DFT results

Crystal	Case	Method	Remark	Formation energy, charge state -1 [eV]
Zn on Al's site near the interface of amorphous Al2O3 on amorphous InGaZnO4	1.6 Å into the amorphous Al2O3 from interface 1, at a site bonded to 4 O, Fermi level at the VBM of amorphous InGaZnO4, against hcp Zn and fcc Al	hybrid DFT (HSE06)	one site in one model; not converged with the cell's size; a hybrid's energy for a metal is a doubtful reference; not checked against measurements	6.02